Calculated properties

With PBEsol on r2SCAN+rVV10 geometries, we obtain for perovskite SrZrO3 with 1 Mg substituting for Zr and 1 O vacancy per 8 formula units (lowest-energy configuration found, zero stress, space group P1, pseudocubic axes with a ≤ b ≤ c) (remark: not checked against measurements) a mean Born effective charge of Sr along a of 2.52 e, a mean Born effective charge of Sr along b of 2.45 e, a mean Born effective charge of Sr along c of 2.49 e, a mean Born effective charge of Zr along a of 5.51 e, a mean Born effective charge of Zr along b of 5.66 e and a mean Born effective charge of Zr along c of 5.64 e. With PBEsol on r2SCAN+rVV10 geometries, we obtain for a perovskite SrTiO3/SrZrO3 (001) superlattice (1/3 superlattice, fully relaxed, space group Pc, pseudocubic axes with a ≤ b) (remark: not checked against measurements) a mean Born effective charge of Sr along a of 2.51 e, a mean Born effective charge of Sr along b of 2.51 e, a mean Born effective charge of Sr along c of 2.53 e, a mean Born effective charge of Ti along a of 5.36 e, a mean Born effective charge of Ti along b of 5.36 e and a mean Born effective charge of Ti along c of 5.65 e. With PBEsol on r2SCAN+rVV10 geometries, we obtain for perovskite SrZrO3 with 2 Nb substituting for Zr and 1 Sr vacancy per 8 formula units (lowest-energy configuration found, zero stress, space group P1, pseudocubic axes with a ≤ b ≤ c) (remark: not checked against measurements) a mean Born effective charge of Sr along a of 2.46 e, a mean Born effective charge of Sr along b of 2.50 e, a mean Born effective charge of Sr along c of 2.51 e, a mean Born effective charge of Zr along a of 6.23 e, a mean Born effective charge of Zr along b of 6.14 e and a mean Born effective charge of Zr along c of 6.32 e.